DFT results

At the r2SCAN+rVV10 level, C30H30N6O4 (space group P-1) shows a calculated band gap of 0.23 eV.